Calculated properties

Formula & Space group & System & Theory & Average nearest-neighbor outward relaxation at the defect site [Å] & Largest displacement of a host atom [Å] \\
\hline
CsCl-type LaIn & Pm-3m & neutral La antisite on the In site (La$_{In}$), 32 atoms per supercell & r²SCAN & 0.048 & 0.189 \\